Simulation summary

We ran harmonic transition-state theory on r2SCAN+rVV10//rev-vdW-DF2 on the reaction Ru(acac)3* + O* → Ru(CH3C(O)CHC(CH2)O)(acac)2* + OH* on Ru(0001) precovered with 5.0 O per nm² (1.59 nm² cell, acac: acetylacetonate) (remark: the same calculation in rev-vdW-DF2 missed its lab check on clean surfaces' barriers; may be too fast, as any rise to the separated fragments isn't counted) and found that its log10 of the forward reaction rate per site in s⁻¹ at unit coverages and 200 °C is 0.4, its log10 of the forward reaction rate per site in s⁻¹ at unit coverages and 300 °C is 2.6 and its log10 of the forward reaction rate per site in s⁻¹ at unit coverages and 400 °C is 4.1.